Computed values

According to TASK on r2SCAN geometries, C-doped Si3Ge (P-4m2, 2.08% of Ge sites substituted, 2.5×10²⁰ cm⁻³) (neutral dopants arranged periodically in an ordered alloy, fixed undoped r2SCAN cell, without spin-orbit interaction) (remark: not checked against measurements) has an energy of the conduction valley at 0.33 of the way from Γ to Z relative to the band edge (undoped host) of 0.254 eV and a change on doping in the energy of the conduction valley at 0.33 of the way from Γ to Z relative to the band edge of -0.022 eV.

According to r2SCAN-D4//ωB97X-D3(BJ), the gas-phase dissociation GaH2(NiPr2) → GaH(NiPr2) + H (remark: not checked against measurements) has an energy required to break the bond at T = 0 K of 3.34 eV.

According to LAK on r2SCAN geometries, an O atom (bonded to 1 In and 2 Ga; 3.40 Å from the defect) at interstitial H (charge +1; as a hydroxyl; nearest metals Zn at 2.5 Å, In at 2.6 Å, Ga at 2.6 Å, In at 3.3 Å and Ga at 3.4 Å) in amorphous 4:2:3 indium-gallium-zinc oxide (remark: such values missed their lab check; a learned potential made the glass; includes a lasting rearrangement of the glass) has a C_Q(¹⁷O) of 5.74 MHz.

According to r2SCAN meta-GGA, a near-interface Si DB (back bonds to 2 Si + 1 Ge) in nitrided SiO2/strained Si0.75Ge0.25(110) (lattice-matched to Si) (at a depth of 1.0 Å in the Si0.75Ge0.25 from interface 2) (remark: one site in one model; the same calculation in HSE06 failed its lab check on Si and SiC) has a defect transition level (0/-1) above E_V of Si0.75Ge0.25 of 0.43 eV.

According to PBEsol on rescaled r2SCAN geometries, interstitial F in TiAl [P4/mmm] (most stable site, F next to 1 Al and 4 Ti, F taken from HF with release of H2) (remark: not checked against measurements; run without spin, though r2SCAN would give the crystal moments) has an energy of solution ΔE_sol (ZPE not included) of 0.90 eV and a zero-point-corrected dissolution energy (zero-point term from r²SCAN) of 0.85 eV.

According to LDA on r2SCAN+rVV10 geometries, a SrRuO3/t-PbTiO3 (P4mm)/SrRuO3 (001) junction with SrO-terminated electrodes at zero bias (short circuit) (17 cation planes thick, ending in TiO2, cubic perovskite SrRuO3 strained to fit the film, abrupt single-domain model, with Zr in place of all the outermost cations at its top interface, polarized away from the top interface) (remark: not checked against measurements; sensitive to spin; carriers spilled into the film in r2SCAN+rVV10, so barriers and fields reflect a pinned band edge, not the interface) has an out-of-plane electric field in the film (negative when opposite to the polarization) of -3.1 MV/cm.

According to PBE0-D3(BJ)/SMD//B3LYP-D4 with 12 explicit outer waters, the acid dissociation [Mn(NH3)(H2O)5]²⁺ ⇌ [Mn(NH3)(OH)(H2O)4]⁺ + H⁺ in water (remark: the same calculation in ωB97M-V/SMD missed its lab check; the method's mean absolute error on like measurements is 2.2 log units) has a pK_a at 25 °C of 7.5.

According to rev-vdW-DF2, an ordered monolayer of the carboxylic acid C12H24O2 (R-COOH → RCOO* + H*, R = undecyl, H* on a surface anion) on clean (-111) surface of monoclinic HfO2 (grafting density 2.29 molecules/nm², 1 per simulation cell) (remark: this kind of calculation missed its lab check) has a monolayer thickness (top atom of the uncoated surface to top atom of the molecules, excluding H) of 7.6 angstrom.

At the r2SCAN+rVV10 level, the 6-cation-layer free-standing (100) slab of α-PbO2-structured SnO2 (Pbcn) (indexed with a = 4.7 Å, b = 5.7 Å, c = 5.2 Å, coverage of 2 HF per 30 Å² on each surface) (remark: not checked against measurements) shows an average bond distance in metal layer 1 counting inward from the surface (mean of top and bottom) of 2.042 angstrom, an average bond distance in metal layer 2 counting inward from the surface (mean of top and bottom) of 2.063 angstrom and an average bond distance in metal layer 3 counting inward from the surface (mean of top and bottom) of 2.064 angstrom.

At the DFT-LDA level, a parallel bilayer of H-MoTe2 in AbA AbA stacking (ε_xx = ε_yy = -4%, atomic planes listed from the bottom, A/B/C for anions and a/b/c for cations) (remark: not checked against measurements) shows an energy measured from that of the AbA BcB registry of 72.08 meV per unit cell and a distance from the top atomic plane of the lower layer to the bottom atomic plane of the upper layer of 4.210 angstrom.

According to transition-state theory on optB88-vdW//r2SCAN+rVV10, the reaction HfCl4 → HfCl3* + Cl* at a full inhibitor layer of methanethiol (bound by MeSH → CH3S* + ½ H2; 8.1 per nm²), less one molecule per cell, on bare W(110) (1.48 nm² cell, gas at 10 Pa) (remark: not checked against measurements; a higher saddle may lie on the way; a lower path may exist; a product has no bond to the surface, and might desorb; an unconfirmed saddle; other bonds change too; the inhibitors move aside, over an unknown barrier; the product can fall back, so it assumes a further step that takes 1 s; the reference layer relaxed to a lower form; with estimated vibrations) has a log10 of the net rate per site in s⁻¹ at 150 °C, for this reaction in the absence of competing ones of -7.7, a log10 of the net rate per site in s⁻¹ at 250 °C, for this reaction in the absence of competing ones of -8.9 and a log10 of the net rate per site in s⁻¹ at 350 °C, for this reaction in the absence of competing ones of -9.7.

At the r2SCAN ΔSCF on r2SCAN+rVV10 geometries level, a Cu atom (in C10H14CuO4; bonded to O and C, and to 3 Mo of the surface) of the adsorbed product of the step Cu(acac)2 → Cu(acac)* + acac* on bare (110)-oriented molybdenum surface (adsorbate coverage of 0.89 per nm²) (remark: its lab check passed, but had no case like this; its calibration, in a metal, may not carry over; the product may have lower forms; less sure for a transition metal in a compound) shows a Cu 2p3/2 binding energy (referenced to the Fermi level, calibrated to one measured line) of 932.72 eV.